Calculated properties

a collision-limit estimate on ωB97M(2)//PBE0-D3(BJ) gives the gas-phase reaction SnCl(OiPr)3 → SnCl(OiPr)2 + OiPr (remark: not checked against measurements) a log10 of an upper bound on the high-pressure rate constant in s⁻¹ at 200 °C of -15.3, a log10 of an upper bound on the high-pressure rate constant in s⁻¹ at 300 °C of -8.9 and a log10 of an upper bound on the high-pressure rate constant in s⁻¹ at 400 °C of -4.4.
a collision-limit estimate on ωB97M-V//PBE0-D3(BJ) predicts that the gas-phase reaction HfCl3(NSi2H6) → HfCl3 + NSi2H6 (NSi2H6: disilylamido) (remark: not checked against measurements) has a log10 of an upper bound on the high-pressure rate constant in s⁻¹ at 200 °C of -33.1, a log10 of an upper bound on the high-pressure rate constant in s⁻¹ at 300 °C of -24.0 and a log10 of an upper bound on the high-pressure rate constant in s⁻¹ at 400 °C of -17.5.
a collision-limit estimate on ωB97M-V//PBE0-D3(BJ) predicts that the gas-phase reaction YCl3(PMe3) → YCl3 + PMe3 (remark: not checked against measurements) has a log10 of an upper bound on the high-pressure rate constant in s⁻¹ at 200 °C of 2.8, a log10 of an upper bound on the high-pressure rate constant in s⁻¹ at 300 °C of 5.5 and a log10 of an upper bound on the high-pressure rate constant in s⁻¹ at 400 °C of 7.4.
a collision-limit estimate on PBE0-D3(BJ) predicts that the gas-phase reaction Ta(NEt)(OMe)3 → Ta(NEt)(OMe)2 + OMe (remark: not checked against measurements) has a log10 of an upper bound on the high-pressure rate constant in s⁻¹ at 200 °C of -30.2, a log10 of an upper bound on the high-pressure rate constant in s⁻¹ at 300 °C of -21.5 and a log10 of an upper bound on the high-pressure rate constant in s⁻¹ at 400 °C of -15.4.
a collision-limit estimate on CCSD(T)//PBE0-D3(BJ) gives the gas-phase reaction Ge(OH)3 → Ge(OH)2 + OH (remark: not checked against measurements) a log10 of an upper bound on the high-pressure rate constant in s⁻¹ at 200 °C of -4.6, a log10 of an upper bound on the high-pressure rate constant in s⁻¹ at 300 °C of -0.9 and a log10 of an upper bound on the high-pressure rate constant in s⁻¹ at 400 °C of 1.7.
a collision-limit estimate on CCSD(T)//PBE0-D3(BJ) predicts that the gas-phase reaction BMe2(CF3) → BMe2 + CF3 (remark: not checked against measurements) has a log10 of an upper bound on the high-pressure rate constant in s⁻¹ at 200 °C of -29.8, a log10 of an upper bound on the high-pressure rate constant in s⁻¹ at 300 °C of -21.3 and a log10 of an upper bound on the high-pressure rate constant in s⁻¹ at 400 °C of -15.3.
a collision-limit estimate on r²SCAN-D4//PBE0-D3(BJ) predicts that the gas-phase reaction ZnCl(iPr-amd) → ZnCl + iPr-amd (iPr-amd: N,N'-diisopropylacetamidinato) (remark: not checked against measurements) has a log10 of an upper bound on the high-pressure rate constant in s⁻¹ at 200 °C of -19.5, a log10 of an upper bound on the high-pressure rate constant in s⁻¹ at 300 °C of -12.8 and a log10 of an upper bound on the high-pressure rate constant in s⁻¹ at 400 °C of -8.0.
a collision-limit estimate on PBE0-D3(BJ) predicts that the gas-phase reaction [La(OSiMe3)3]2 → 2 La(OSiMe3)3 (remark: not checked against measurements) has a log10 of an upper bound on the high-pressure rate constant in s⁻¹ at 200 °C of -6.0, a log10 of an upper bound on the high-pressure rate constant in s⁻¹ at 300 °C of -1.2 and a log10 of an upper bound on the high-pressure rate constant in s⁻¹ at 400 °C of 2.2.
a collision-limit estimate on CCSD(T)//PBE0-D3(BJ) gives the gas-phase reaction ZnMeF → ZnMe + F (remark: not checked against measurements) a log10 of an upper bound on the high-pressure rate constant in s⁻¹ at 200 °C of -43.1, a log10 of an upper bound on the high-pressure rate constant in s⁻¹ at 300 °C of -32.6 and a log10 of an upper bound on the high-pressure rate constant in s⁻¹ at 400 °C of -25.3.
a collision-limit estimate on r²SCAN-D4//PBE0-D3(BJ) predicts that the gas-phase reaction MoO2Cl2(NCMe) → MoO2Cl2 + MeCN (NCMe: acetonitrile) (remark: not checked against measurements; at the collision or kT/h limit) has a log10 of an upper bound on the high-pressure rate constant in s⁻¹ at 200 °C of 13.0.
a collision-limit estimate on CCSD(T)//PBE0-D3(BJ) gives the gas-phase reaction MoCl3(NMe2)2 → MoCl2(NMe2)2 + Cl (remark: not checked against measurements; a ground state's spin is unsure) a log10 of an upper bound on the high-pressure rate constant in s⁻¹ at 200 °C of -14.2, a log10 of an upper bound on the high-pressure rate constant in s⁻¹ at 300 °C of -8.9 and a log10 of an upper bound on the high-pressure rate constant in s⁻¹ at 400 °C of -5.3.
a collision-limit estimate on CCSD(T)//PBE0-D3(BJ) gives the gas-phase reaction TeCl(SMe) → TeCl + SMe (remark: not checked against measurements; spin-orbit coupling is treated only roughly) a log10 of an upper bound on the high-pressure rate constant in s⁻¹ at 200 °C of -6.3, a log10 of an upper bound on the high-pressure rate constant in s⁻¹ at 300 °C of -2.2 and a log10 of an upper bound on the high-pressure rate constant in s⁻¹ at 400 °C of 0.7.
a collision-limit estimate on ωB97M(2)//PBE0-D3(BJ) gives the gas-phase reaction TaCl5(OH2) → TaCl5 + H2O (remark: not checked against measurements) a log10 of an upper bound on the high-pressure rate constant in s⁻¹ at 200 °C of 8.7, a log10 of an upper bound on the high-pressure rate constant in s⁻¹ at 300 °C of 10.0 and a log10 of an upper bound on the high-pressure rate constant in s⁻¹ at 400 °C of 10.9.
a collision-limit estimate on CCSD(T)//PBE0-D3(BJ) gives the gas-phase reaction NiCp(allyl) → Ni(allyl) + Cp (remark: not checked against measurements; a large T1 diagnostic) a log10 of an upper bound on the high-pressure rate constant in s⁻¹ at 200 °C of -28.6, a log10 of an upper bound on the high-pressure rate constant in s⁻¹ at 300 °C of -20.0 and a log10 of an upper bound on the high-pressure rate constant in s⁻¹ at 400 °C of -14.0.
a collision-limit estimate on ωB97M-V//PBE0-D3(BJ) predicts that the gas-phase reaction Si(CH2SiMe3)F3 → SiF3 + CH2SiMe3 (remark: not checked against measurements) has a log10 of an upper bound on the high-pressure rate constant in s⁻¹ at 200 °C of -28.5, a log10 of an upper bound on the high-pressure rate constant in s⁻¹ at 300 °C of -20.0 and a log10 of an upper bound on the high-pressure rate constant in s⁻¹ at 400 °C of -14.0.
a collision-limit estimate on PBE0-D3(BJ) predicts that the gas-phase reaction SiHEt3 → SiEt3 + H (remark: not checked against measurements) has a log10 of an upper bound on the high-pressure rate constant in s⁻¹ at 200 °C of -24.3, a log10 of an upper bound on the high-pressure rate constant in s⁻¹ at 300 °C of -17.1 and a log10 of an upper bound on the high-pressure rate constant in s⁻¹ at 400 °C of -12.1.
a collision-limit estimate on PBE0-D3(BJ) predicts that the gas-phase reaction AsH2(OSiMe3) → AsH2 + OSiMe3 (remark: not checked against measurements) has a log10 of an upper bound on the high-pressure rate constant in s⁻¹ at 200 °C of -17.1, a log10 of an upper bound on the high-pressure rate constant in s⁻¹ at 300 °C of -10.9 and a log10 of an upper bound on the high-pressure rate constant in s⁻¹ at 400 °C of -6.6.
a collision-limit estimate on CCSD(T)//PBE0-D3(BJ) predicts that the gas-phase reaction SiCl2(NMe2)2 → SiCl2(NMe2) + NMe2 (remark: not checked against measurements) has a log10 of an upper bound on the high-pressure rate constant in s⁻¹ at 200 °C of -25.3, a log10 of an upper bound on the high-pressure rate constant in s⁻¹ at 300 °C of -17.3 and a log10 of an upper bound on the high-pressure rate constant in s⁻¹ at 400 °C of -11.7.
a collision-limit estimate on ωB97M-V//PBE0-D3(BJ) gives the gas-phase reaction [TaI5]2 → 2 TaI5 (remark: not checked against measurements) a log10 of an upper bound on the high-pressure rate constant in s⁻¹ at 200 °C of 12.6.
a collision-limit estimate on CCSD(T)//PBE0-D3(BJ) gives the gas-phase reaction GeH3(SiH3) → GeH3 + SiH3 (remark: not checked against measurements) a log10 of an upper bound on the high-pressure rate constant in s⁻¹ at 200 °C of -15.7, a log10 of an upper bound on the high-pressure rate constant in s⁻¹ at 300 °C of -9.9 and a log10 of an upper bound on the high-pressure rate constant in s⁻¹ at 400 °C of -5.8.
a collision-limit estimate on ωB97M(2)//PBE0-D3(BJ) predicts that the gas-phase reaction GaBr3(NHMe2) → GaBr3 + HNMe2 (remark: not checked against measurements) has a log10 of an upper bound on the high-pressure rate constant in s⁻¹ at 200 °C of 1.7, a log10 of an upper bound on the high-pressure rate constant in s⁻¹ at 300 °C of 4.7 and a log10 of an upper bound on the high-pressure rate constant in s⁻¹ at 400 °C of 6.7.
a collision-limit estimate on r²SCAN-D4//PBE0-D3(BJ) predicts that the gas-phase reaction Cu(nacnac)(PH3) → Cu(nacnac) + PH3 (nacnac: N,N'-dimethyl-2,4-pentanediiminato) (remark: not checked against measurements) has a log10 of an upper bound on the high-pressure rate constant in s⁻¹ at 200 °C of 2.5, a log10 of an upper bound on the high-pressure rate constant in s⁻¹ at 300 °C of 5.0 and a log10 of an upper bound on the high-pressure rate constant in s⁻¹ at 400 °C of 6.8.
a collision-limit estimate on ωB97M(2)//PBE0-D3(BJ) predicts that the gas-phase reaction AlH2(OSiMe3) → AlH2 + OSiMe3 (remark: not checked against measurements) has a log10 of an upper bound on the high-pressure rate constant in s⁻¹ at 200 °C of -44.8, a log10 of an upper bound on the high-pressure rate constant in s⁻¹ at 300 °C of -33.9 and a log10 of an upper bound on the high-pressure rate constant in s⁻¹ at 400 °C of -26.2.
a collision-limit estimate on ωB97M-V//PBE0-D3(BJ) gives the gas-phase reaction Mg(acnac)2 → Mg(acnac) + acnac (acnac: 4-methylamino-3-penten-2-onato) (remark: not checked against measurements) a log10 of an upper bound on the high-pressure rate constant in s⁻¹ at 200 °C of -34.4, a log10 of an upper bound on the high-pressure rate constant in s⁻¹ at 300 °C of -24.7 and a log10 of an upper bound on the high-pressure rate constant in s⁻¹ at 400 °C of -18.0.